| crystal | symmetry | method | mixing energy relative to Ba3SSe2 and Sr3SSe2 in the Immm structure [meV atom⁻¹] |
|---|---|---|---|
| BaSr5S2Se4 | C2/m | r2SCAN+D3(BJ)+SOC | 9.769 |